MgCd3S2Se2 (Pm) by SevenNet-0+D3(BJ) (machine-learned potential) -> Hill-averaged shear modulus G_H 7.83 GPa, Young's modulus (Voigt–Reuss–Hill average) 22.33 GPa, Poisson's ratio (Hill) 0.427, longitudinal wave speed c_L in a polycrystal 3.638 km s⁻¹, transverse sound velocity v_t of the polycrystalline aggregate 1.301 km s⁻¹, Debye temperature from elastic constants 148.2 K
YScAlN3 (P3m1), -1.6% strain applied along the [1-100] axis by PET-OMAD-S (machine-learned potential) -> isotropic average of the lattice thermal conductivity tensor at 300 K 8.630 W/(m K), lattice contribution to the thermal conductivity normal to the c axis at 300 K 9.303 W/(m K), κ_L along the c axis at 300 K 7.286 W/(m K), Tr(κ_L)/3 at 300 K with zero isotopic mass variance 8.632 W/(m K)
NaBiSn2O6 (R3) by LDA -> cell volume per atom 12.7 Å^3/atom
VW2CN2 (C2) by LDA -> computed band-gap energy 0.00 eV
Nb4Co5Ir3 (P2/m) by HSE12s (remark: doubtful: the cell and its end members may not have kept one structure) -> energy of mixing ΔE_mix (reference states: NbCo2 and NbIr2, both in space group Fd-3m) -819.7 meV/atom
Ir2PdIn2Ga (I4mm) by vdW-DF-cx -> computed band-gap energy 0.00 eV
MgPd2Cd (Fm-3m), lattice fixed to that of MgPd2Cu by optB88-vdW -> computed band-gap energy 0.00 eV
Ti2NiB2 (Cmmm) by AM05 (remark: doubtful: it includes the strain energy of another functional's geometry) -> formation energy from the elements -0.81 eV per atom
2H-SiGe by r2SCANh -> cell volume per atom 21.1 Å^3/atom
Cd5S2SeTe2 (R3m) by B3PW91 -> computed band-gap energy 1.16 eV
SrMg2Si2 (I4/mmm), lattice fixed to that of BaMg2Si2 by r²SCAN (remark: doubtful: two programs disagree under PBEsol) -> Drude plasma energy ħω_p averaged over directions 2.476 eV, product of resistivity and electron mean free path, averaged over directions 43.09 10⁻¹⁶ Ω m², (ρλ)_c 38.59 10⁻¹⁶ Ω m²
In2AlGaP2Sb2 (Cm) by GGA-PBEsol -> cell volume per atom 26.8 Å^3/atom